DFT results

formula	space group	case	functional	remark	result
cubic gallium arsenide	-	C(i), net spin 1 μB at charge +1 and 2 μB at charge 0, in a metastable form at charge +1	HISS + one-dimensional multiphonon theory with HSE06 coupling	the spin is unsure; such values missed their lab check badly, and real capture can be far faster	direct MPE hole capture cross section at 300 K (initial charge 0) 6.2e-15 cm²
amorphous GaZnO_x (Ga/Zn = 2/1)	-	O atom (bonded to 3 Ga; to 3 Ga and 1 Zn without the defect; 2.04 Å from the defect) at interstitial H (charge +1; as a hydroxyl; nearest metals Ga at 2.3 Å, Zn at 2.5 Å, Zn at 2.5 Å, Ga at 2.9 Å and Ga at 3.1 Å)	r2SCAN	not checked against measurements; a learned potential made the glass; without the cell's charged background, about 0.2 eV higher per unit of positive charge; with the core hole its sign may differ	initial-state oxygen 1s core-electron binding energy minus its mean value in the film without defects -0.17 eV; change in the atom's initial-state O 1s binding energy on introducing the defect 0.33 eV
amorphous InZnO_x (In/Zn = 1/1)	-	90 O atoms, defect-free, quenched sample 6	LAK on r2SCAN geometries	such values missed their lab check; a learned potential made the glass	overall mean magnitude of the ¹⁷O NMR quadrupolar coupling C_Q 2.47 MHz; mean absolute ¹⁷O C_Q of the 15 OM3 sites (M = metal) 3.78 MHz; mean absolute ¹⁷O C_Q of the 72 OM4 sites (M = metal) 2.26 MHz; mean absolute ¹⁷O C_Q of the 3 OM5 sites (M = metal) 0.84 MHz
α-cristobalite SiO2(101) surface with 4.9 single silanol groups/nm²	-	reaction Sn-O-H* + LaCp3 → Sn-O-La(C5H5)2* + CpH (next cycle's ligand exchange; following O-H* + SnCl4 → O-SnCl3* + HCl and then O-SnCl3* + H2O → O-SnCl2(OH)* + HCl and then O-SnCl2(OH)* + H2O → O-SnCl(OH)2* + HCl and then O-SnCl(OH)2* + H2O → O-Sn(OH)3* + HCl; the grafted Sn is bonded to one O and one OH of the surface), 1.63 nm² cell	r2SCAN+rVV10	the starting surface has a lower form	length of the newly formed La–O bond in the product 2.16 Å
anatase titanium dioxide	I41/amd, #141	Co(Ti), charge +2, spin 3/2, about C1 symmetry, nucleus: Co with 6 O at 1.76 to 1.93 Å, part of the defect and with the most spin	DD-PBE0 on HSE06 geometries	a lower, rearranged state exists	site spin magnetisation (Voronoi-cell integration) 1.020 electrons
InAlP2 (P-4m2) with C on 1.56% of the P sites (3.4×10²⁰ cm⁻³)	-	ordered alloy, periodic array of neutral dopants, at the undoped r2SCAN lattice, no spin-orbit coupling	r2SCAN	not checked against measurements	Fermi level penetration into the valence band (rigid bands of the pure host, same hole density) 0.151 eV; rigid-band density of states at the Fermi level of the undoped host at the same hole concentration 4.2e+21 per eV per cm³
Si dangling bond with two Si and one O back bonds near the Si(001)/HfO2 interface	-	0.6 Å into the Si from interface 2, the lower (001) face of Si against HfO2, total charge 0, reaction: among the atoms of Si-F + H2O, a step that breaks Si-F, Hf-O, O-Hf, Hf-O and O-H and forms Si-O, O-Hf, O-H, Hf-F and Hf-O	r2SCAN	one path at one site in one model; a more direct path may be much lower; an end point may not be fully relaxed; not checked against measurements	Ea,fwd 1.85 eV
one Br atom on free-standing graphene with a divacancy rebuilt as three pentagons and three heptagons	-	at the transition state for passing through	HSE06-D3(BJ) on r2SCAN+rVV10 geometries	bonds of the sheet break open	total magnetic moment 1 Bohr magnetons
diamond cubic Si	Fd-3m	Au on Si's site next to Bi on Si's site, charge +1, spin 3/2, about C3v symmetry, nucleus: Si with 3 Si at 2.34 Å and 1 Au at 2.41 Å, 2.41 Å from the atom with the most spin, mean of 3 alike	HSE06	the ground state is unsure; the isotropic part lacks core polarization	Si-29 contact hyperfine constant -22.2 MHz; ²⁹Si dipolar hyperfine coupling T (A∥ = a_iso + 2T) -11.3 MHz
epi-Si0.5Ge0.5 on (001) Si with no strain relaxation	-	Si atom (bonded to 1 H at 1.64 Å, 3 Si at 2.33 to 2.34 Å and 1 Ge at 2.56 Å; bonded to the added H; 0.4 Å into the Si0.5Ge0.5 from the interface) at interstitial H (charge -1; 0.5 Å into the Si from the interface) in a stack	HSE06 ΔSCF	atoms' shifts narrowly missed their lab check; one small model of the interface; the frozen core made Si's shifts 12% too large in test molecules	XPS binding-energy shift of Si 2p from the same atom's defect-free value -0.44 eV
a-ZrO2	-	reaction Zr-O + H2S → Zr-SH + H-O of one molecule with one Zr-O bond, at one 2.23 Å bond picked for a low transition state, with the attacked Zr bonded to 6 O, and the leaving O to 4 Zr at angles of 96°, 100° and 121° to the bond	PBE0-D3(BJ) on r2SCAN+rVV10 geometries	a learned potential made the glass	calculated zone-center band gap of the bare supercell before adding the molecule 6.01 eV; calculated cell bandgap at the Γ point with the molecule adjacent, prior to reaction 5.39 eV
4H-SiC	P63mc	B on C's site next to P on C's site, 4H polytype, charge +1, spin 1/2, on the quasi-cubic site of C and the quasi-cubic site of C, about C1 symmetry, nucleus: P with 4 Si at 2.15 to 2.17 Å, part of the defect, 3.02 Å from the atom with the most spin	r2SCAN on HSE06 geometries	the isotropic part lacks core polarization	isotropic ³¹P hyperfine coupling constant 86.6 MHz; b(³¹P) (A∥ = a + 2b) 37.1 MHz
a shorted capacitor of polar (Pca21) Hf0.5Zr0.5O2 (001) between Hf(0001) electrodes	-	8 cation planes thick, ordered alloy, hcp Hf strained to fit the film, abrupt single-domain model, polarization counted from cubic fluorite, polarized from bottom to top, with one O moved from the film's outermost layer into the electrode at the top interface, one per 79 Å², neutral cell	RPBE on r2SCAN+rVV10 geometries	the same calculation in r2SCAN+rVV10 missed its lab check; the electrode is strained by up to 5.1%	E(O moved into electrode) − E(O on its original site) -0.10 eV
amorphous oxide with a metal composition of In:Ga:Zn = 3:2:1	-	In atom (neighbours O at 2.08, 2.14, 2.22 and 2.33 Å; H at 1.76 Å; nearest metal Ga at 2.88 Å; 1.76 Å from the defect) at interstitial H (charge -1; as H on metal; nearest metals In at 1.8 Å, In at 2.2 Å, Ga at 3.0 Å, Zn at 3.6 Å and In at 3.7 Å)	HSE06 ΔSCF on r2SCAN geometries	not checked against measurements; a learned potential made the glass; usually not the lowest form at this charge; includes a lasting rearrangement of the glass; without the cell's charged background, about 0.2 eV higher per unit of positive charge	In 3d binding energy relative to the average for indium in the defect-free film 0.37 eV
wurtzite GaN	P63mc	Li on Ga's site next to interstitial Be, charge +1, spin 1/2, about Cs symmetry, nucleus: Ga with 4 N at 1.93 to 1.95 Å, 1.95 Å from the atom with the most spin, mean of 2 alike	r2SCAN on HSE06 geometries	-	⁶⁹Ga quadrupole coupling constant 12.9 MHz; site spin magnetisation (Voronoi-cell integration) -0.008 electrons
a-SiO2 on a-InGaZnO4 (model 2)	-	O atom (bonded to 1 H at 0.97 Å, 1 Si at 1.69 Å and 1 In at 2.25 Å; bonded to the added H; 0.8 Å into the amorphous SiO2 from the interface) at N on O's site with added H (charge +5; spin moment 1 μB; 0.9 Å into the amorphous InGaZnO4 from the interface) in a stack	HSE06	one small model of the interface; includes a wider rearrangement of the stack; an unsure alignment; atoms move off their sites	IAO atomic charge of oxygen in the electronic ground state -0.77 e
Al(N(CH3)2)Cl2/NiAl(100) (Al-terminated)	-	-	r2SCAN+rVV10//rev-vdW-DF2	the same calculation in rev-vdW-DF2 missed its lab check on binding energies	ΔG_ads (harmonic approximation, 200 °C, 10 Pa) -1.86 eV; ΔG_ads (harmonic approximation, 300 °C, 10 Pa) -1.57 eV; ΔG_ads (harmonic approximation, 400 °C, 10 Pa) -1.29 eV
amorphous HfO2 with 6.7 F per nm²	-	C atom (bonded to 3 H and C) of intact adsorbed acetic acid, coverage 0.84 per nm²	r2SCAN ΔSCF on r2SCAN+rVV10 geometries	its lab check passed, but had no case like this; one small patch, and a learned potential made the glass; the surface is metastable, as it has a lower form; at best metastable, as a reacted form is lower; a bond of the surface opens	C 1s core-level binding energy (CLBE, from the surface's pre-adsorption vacuum level, aligned to one measured peak) 291.59 eV
orthorhombic Hf0.5Zr0.5O2(100) slab supported on non-crystalline SiO2	-	O atom (bonded to 1 Si at 1.61 Å and 1 Zr at 2.04 Å with an angle of 104°; 4.4 Å from the defect's centre; 0.3 Å into the amorphous SiO2 from the interface) at an O vacancy with 2 Al in place of Zr and Hf beside it (charge -2; 0.8 Å into the orthorhombic Hf0.5Zr0.5O2 from the interface) in a stack	PBEsol ΔSCF on HSE06 geometries	atoms' shifts narrowly missed their lab check; one small model of the interface; the alloy is an ordered stand-in; includes a wider rearrangement of the stack; atoms move off their sites	XPS binding-energy shift of O 1s from the same atom's defect-free value -1.26 eV; initial-state part of the defect-induced O 1s BE shift (same atom, with vs. without the defect) -1.29 eV; core-hole screening contribution to the O 1s shift with respect to the same atom in the absence of the defect 0.03 eV
reaction Ir(C2H4)2(acac)* → Ir(CH3C(O)CC(CH3)O)(C2H4)2* + H* on Ir(111) precovered with 5.0 C2H5 per nm²	-	1.61 nm² cell, acac: acetylacetonate	r2SCAN+rVV10//rev-vdW-DF2	the same calculation in rev-vdW-DF2 missed its lab check on clean surfaces' barriers; the barrier may be far too high, as the top wasn't joined to the reactant; no saddle, as the path falls straight to the products	top of the proposed energy profile, referenced to the adsorbed reactant 1.94 eV
CH3CHCHC(ads) → CH2CHCHC(ads) + H(ads) on the Rh(100) surface	-	-	optB88-vdW//rev-vdW-DF2	not checked against measurements	energy of reaction with all species adsorbed separately -0.07 eV
amorphous In2O3	-	O atom (bonded to 4 In; 2.94 Å from the defect) at an O vacancy (charge +2; the missing O was bonded to 3 In; nearest metals In at 2.1 Å, In at 2.2 Å, In at 2.4 Å, In at 2.8 Å and In at 3.3 Å)	LAK on r2SCAN geometries	such values missed their lab check; a learned potential made the glass	¹⁷O quadrupole coupling constant (C_Q) 2.59 MHz
clean Ge(100)-p(2×2) with buckled dimers	-	band of the Hf-N stretch of N bonded to two C and Hf (mixed with the rock of CH3 bonded to N; symmetric N-C stretch of CH3 bonded to N; one mode per cell) at the reacting site after the step Hf(NMe2)4 → Hf(NMe2)3* + NMe2*, 1.3 nm² cell	rev-vdW-DF2	the product may have lower forms	d_avg of the bonds involved in the stretching mode 2.007 Å
amorphous InGaO_x (In/Ga = 1/1)	-	O atom (bonded to 3 In and 1 Ga at 1.94 to 2.25 Å), defect-free, quenched sample 8	LAK on r2SCAN geometries	such values missed their lab check; a learned potential made the glass; the sign means little, as η is near 1	¹⁷O quadrupole coupling constant (C_Q) -2.01 MHz
niobium nitride	Fm-3m, #225	under a constant hydrostatic pressure of 8 GPa, in tension along [100], other stresses relaxed, stress and strain counted from the hydrostatic state	PBEsol	in r2SCAN the structure is unstable, or nearly so, even before it's strained	true stress at 1% elongation 7.21 GPa; true stress at 2.5% elongation 15.9 GPa; true stress at 5% elongation 26.5 GPa; true stress at 7.5% elongation 32.6 GPa; true stress at 10% elongation 36.2 GPa; true stress at 12.5% elongation 37.7 GPa
ordered Hf0.5Zr0.5O2	Cmmm, #65	Be(Hf)	r2SCAN	this charge state isn't settled	μ_Be in the PAW sphere at defect charge state q = +1 0.00 Bohr magnetons
amorphous oxide with a metal composition of In:Ga:Zn = 2:1:3	-	O atom (bonded to 2 In and 2 Zn at 2.03 to 2.20 Å), defect-free, quenched sample 6	LAK on r2SCAN geometries	such values missed their lab check; a learned potential made the glass	¹⁷O quadrupole coupling constant (C_Q) 2.74 MHz
Si3H8* dissociation to SiH3SiH2* and SiH3* on the Si-terminated NbSi2(10-12) surface at a precoverage of 9.1 Cl nm⁻²	-	1.53 nm² cell	r2SCAN+rVV10//rev-vdW-DF2	the same calculation in rev-vdW-DF2 missed its lab check on clean surfaces' barriers; the surface itself rearranges; an adsorbed state may be short-lived; it may split as it lands; the layer has a lower arrangement that the search missed; the layer rearranges into a higher form than its reference, and a lower one may exist; the search may have missed a lower arrangement of the layer; may include a further rebuilding of the surface; getting through the layer probably has a higher barrier; only an estimate, as no saddle converged	reaction barrier measured from the adsorbed reactant 1.70 eV
tetragonal (P42/nmc) Hf0.5Zr0.5O2:K with K at a cation-site fraction of 6.25% and compensating V_O at an O-site fraction of 4.69%	-	stress-free, one quasi-random Hf15Zr15K2O61 cell	LDA	the same calculation in r2SCAN+rVV10 missed its lab check; the tetragonal cell is distorted, and is tetragonal only on average	direction-averaged clamped-strain static permittivity 28.9; lowest principal low-frequency permittivity at constant strain, electronic plus ionic 23.6; second-largest principal static permittivity at constant strain 25.9; largest principal low-frequency dielectric constant, clamped (fixed strain) 37.2
YAG (YAG)	Ia-3d, #230	B(Al), on the 24d site with 4 O neighbours at a mean 1.77 Å	HSE06	the carriers may be the host's own; a charge may not be stable; the host's gap may be too narrow	trap level Et − Ev (2+/+) 0.72 eV
Ge dangling bond with two Ge and one O back bonds near the Ge(001)/SiO2 interface	-	0.6 Å into the Ge from interface 1	HSE06	one site in one model; this method missed its lab check	isotropic part of the 73Ge hyperfine tensor at the atom with the largest spin, charge state 0 -234.2 MHz
amorphous indium gallium tin oxide (In:Ga:Sn = 4:1:1 in atomic ratio) with interstitial hydrogen	-	155-atom sample no. 2	HSE06	a learned potential made the glass; the activation energy is too high, to judge by measurements on In-Ga-Zn oxides	activation energy for long-range migration out of the deepest trap site, charge +1 1.26 eV